Computed values

With phonons alone in r2SCAN, at 300 K, we obtain for La2PdSn4 in Amm2 an electron mean free path λ at room temperature (r2SCAN) of 5.3 nm. Calculations on Sc2AsS in R-3m with phonons alone in r2SCAN, at 300 K yield an electron mean free path λ at room temperature (r2SCAN) of 7.9 nm. With phonons alone in r2SCAN, at 300 K, we obtain for ScTaC₂ in R3̄m, No. 166 an electron mean free path λ at room temperature (r2SCAN) of 15.7 nm. Calculations on ScNbB₄ in P6/mmm, No. 191 with phonons alone in r2SCAN, at 300 K yield an electron mean free path λ at room temperature (r2SCAN) of 27.7 nm. Calculations on RbRuAs in P4/nmm, No. 129 with phonons alone in r2SCAN, at 300 K yield an electron mean free path λ at room temperature (r2SCAN) of 10.5 nm. Calculations on holmium digallide (HoGa₂) in P6/mmm, No. 191 with phonons alone in r2SCAN, at 300 K yield an electron mean free path λ at room temperature (r2SCAN) of 5.5 nm. Calculations on LiLuPd₂ in P4/mmm, No. 123 with phonons alone in r2SCAN, at 300 K yield an electron mean free path λ at room temperature (r2SCAN) of 23.0 nm. With phonons alone in r2SCAN, at 300 K, we obtain for NiCuSn2 in P63/mmc an electron mean free path λ at room temperature (r2SCAN) of 17.7 nm. Calculations on Li₂ScCu₂As₂ in R3̄m, No. 166 with phonons alone in r2SCAN, at 300 K yield an electron mean free path λ at room temperature (r2SCAN) of 6.8 nm. Calculations on ZrNbCAs in P3̄m1, No. 164 with phonons alone in r2SCAN, at 300 K yield an electron mean free path λ at room temperature (r2SCAN) of 15.6 nm. Calculations on LiCa₂Pt₂ in Immm, No. 71 with phonons alone in r2SCAN, at 300 K yield an electron mean free path λ at room temperature (r2SCAN) of 22.0 nm. With phonons alone in r2SCAN, at 300 K, we obtain for SrPdAs in P6₃/mmc, No. 194 an electron mean free path λ at room temperature (r2SCAN) of 5.5 nm.